BaMgS2 (Cmcm)
functional: DFT (PBEsol)
formation energy: -1.8 eV/atom

cubic ZnInF3 (Pm-3m)
functional: DFT (PBEsol)
hole mass (harmonic mean over directions): 1.461 m_e
shear modulus (Hill average): 28.61 GPa
Young's modulus (Hill average): 77.13 GPa
elastic constant C11: 124.0 GPa
elastic constant C12: 64.87 GPa

hexagonal InAgHf (P63/mmc)
functional: DFT (PBEsol)
resistivity at 300 K: 34 μΩ cm

CrZnAl2 (I-4m2)
functional: hybrid DFT (HSE06)
remark: doubtful: a missing or small moment may come from starting with too little spin, or none
bulk modulus: 137 GPa

cubic Cu4RhTa (F-43m)
functional: PET-OMat-S (machine-learned potential)
bulk modulus: 184 GPa

cubic AcSCl (F-43m), -1% biaxial strain in the (111) plane
functional: hybrid DFT (HSE06)
remark: without LO-TO splitting
highest zone-center phonon: 224 cm-1

orthorhombic manganese(II) oxide (MnO) (Cmc21), -2% biaxial strain in the (001) plane
functional: r2SCAN+rVV10
largest spin moment on one atom: 4.022 μB
energy relative to the unstrained cell: 3.904 meV/atom
mean in-plane stress, positive in tension: -2.477 GPa
measured: unstrained MnO (Fm-3m): ordered moment 5 μB (for Mn, neutron diffraction)

trigonal NaGeO6I (P312), -3% biaxial strain in the (0001) plane
functional: TASK
calculated band gap: 4.8 eV

rhombohedral BiY6O12 (R-3), -2.4% uniaxial strain along [0001]
functional: DFT (r2SCAN)
density of states within about 0.4 eV of the Fermi level: 0.571 states/eV per atom
energy relative to the unstrained cell: 5.460 meV/atom
uniaxial stress, positive in tension: -5.259 GPa

trigonal Zn2MgSeTe2 (P3m1)
functional: DFT (PBEsol)
lowest optical phonon at the zone centre (negative if imaginary): 35.39 cm⁻¹

zinc-blende gallium bismuthide
functional: DFT (r2SCAN)
density of states within about 0.4 eV of the Fermi level: 0.083 states/eV per atom
highest zone-centre vibration of the computed cell: 189.5 cm⁻¹

trigonal CoSrO6I (P312)
functional: DFT (PBEsol)
elastic constant C33: 130.4 GPa
elastic constant C44: 44.52 GPa
Poisson's ratio (Hill average): 0.293
longitudinal speed of sound in a polycrystal: 5.850 km/s
transverse speed of sound in a polycrystal: 3.166 km/s
elastic Debye temperature: 446.0 K

triclinic CdMgSi2Sb3P (P1)
functional: DFT (PBEsol)
remark: doubtful
electron effective mass: 0.16 m_e

triclinic BiPO2F6 (P-1), on the lattice of SbPO2F6
functional: rVV10
calculated smallest direct gap: 2.074 eV

ZrS2 (R-3m), at 1 GPa
functional: vdW-DF-C09
calculated band gap: 0.3 eV
measured: ZrS2 (P-3m1) at ambient pressure: band gap 1.82 eV

Re (Pm-3n)
functional: AM05
density of states within about 0.2 eV of the Fermi level: 1.020 states/eV per atom

GeSi9C2 (Pmm2), +0.8% uniaxial strain along [100]
functional: DFT (r2SCAN)
lowest optical phonon at the zone centre (negative if imaginary): 89.59 cm⁻¹

triclinic Ta2La4Na2S11O (P1), at 4.5 GPa
functional: DFT (r2SCAN)
static dielectric constant: 24

orthorhombic InLi4La (Cmmm)
functional: SOGGA
formation energy: -0.1 eV/atom

cubic cesium hexafluorohafnate (Cs2HfF6) (Fm-3m)
functional: PET-MAD-S 1.6 (machine-learned potential)
remark: without LO-TO splitting
highest zone-center phonon: 572 cm-1

monoclinic Bi2SnAu2 (P21/m)
functional: optB88-vdW
remark: doubtful: it includes the strain energy of another functional's geometry
formation energy: 0.0 eV/atom

monoclinic AuAg2Na3C6 (C2/m)
functional: r2SCAN+SOC
volume: 18 Å³/atom

TlHgFCl2 (P21/m)
functional: rVV10
volume: 25 Å³/atom

monoclinic LiH3S2 (C2/m)
functional: rVV10
bulk modulus: 13 GPa